Calculated properties

Within r2SCAN, Cr3H2O8Os (C2/m) is found to have a crystallographic density Dx of 6.30 g/cc.
SbBO3 (R3c) was studied in r2SCAN, where its crystallographic density Dx equals 4.24 g/cc, its E_compound − E_competing phases equals 77 meV atom⁻¹ and its cohesion energy equals 5.37 eV/atom.
Within r2SCAN, Cd4GdPd5 (P4/m) is found to have an atomic volume of 17.8 Å3/atom.
Within r2SCAN+U, CrFeNaO5 (C2/c) is found to have an atomic volume of 12.3 Å3/atom.
Within r2SCAN+U, CsTiO2 (I-42d) is found to have a crystallographic density Dx of 4.63 g/cc.
Within HSE06, CrKTe2 (R3m) is found to have a calculated bandgap of 0.70 eV.
Within r2SCAN, EuRhSi (I4_1md) is found to have a formation energy from the elements of -0.80 eV/atom.
Within r2SCAN+rVV10, lanthanum monochloride (R-3m) is found to have a formation energy from the elements of -1.82 eV/atom.
Within r2SCAN, CsScF4 (P4/mmm) is found to have a crystallographic density Dx of 3.78 g/cc, an E_compound − E_competing phases of 8 meV atom⁻¹ and a cohesion energy of 5.26 eV/atom.
Within PBE, ZnHfF6 (Fm-3m) is found to have a crystallographic density Dx of 4.41 g/cc, an E_compound − E_competing phases of -44 meV atom⁻¹ and a cohesion energy of 5.04 eV/atom.
Within r2SCAN+U, CoO4V (Imma) is found to have a magnetization M of 0.00 Bohr magnetons per atom.
Within r2SCAN, on the structure from r2SCAN, of the electrons alone, at long wavelengths, NaCoS2 (R-3m) is found to have a n (r²SCAN) of 3.124 and a birefringence Δn (r2SCAN) of 1.112.
Within r2SCAN+U, CrF6Gd (Fm-3m) is found to have an atomic volume of 17.5 Å3/atom.
Within G₀W₀@r2SCAN, GeI2La2 (R-3m) is found to have a minimum direct gap from r²SCAN-based G₀W₀ of 0.85 eV and a difference between the direct and fundamental band gaps (G0W0 from r2SCAN) of 0.05 eV.
O6Os2Rb beta-pyrochlore was studied in r2SCAN, where its crystallographic density Dx equals 7.19 g/cc, its cohesion energy equals 5.12 eV/atom and its Fermi-level density of states equals 0.29 per eV per atom.
FeLiSiV (F-43m) was studied in r2SCAN, where its bulk modulus K equals 189 GPa.
Within PBE, NaO4Pt3 (Pm-3n) is found to have a magnetization M of 0.00 Bohr magnetons per atom.
Within r2SCAN, Ga2NiS4Zn (I-4) is found to have an atomic volume of 18.5 Å3/atom.
Cs2SiS3 (C2/m) was studied in r2SCANh, where its formation energy from the elements equals -1.36 eV/atom.
Be4KN4Y (I4/mcm) (temperature: 1600) was studied in PET-MAD, by classical dynamics at 300 K, where its linear expansion coefficient α at 300 K from uMLIP molecular dynamics equals 17.4 ppm/°C.
HfInMn2 (Fm-3m) was studied in r2SCAN, where its magnetization M equals 1.53 Bohr magnetons per atom.
Within r2SCAN+rVV10, Ga2LiNaTe4 (I-4) is found to have a crystallographic density Dx of 4.45 g/cc, an E_compound − E_competing phases of 31 meV atom⁻¹ and a cohesion energy of 3.04 eV/atom.
Within HSE06, Rb2TlInS4 (C222) is found to have a calculated bandgap of 2.05 eV.
Co2MnV (Fm-3m) was studied in r2SCAN, where its atomic volume equals 11.9 Å3/atom.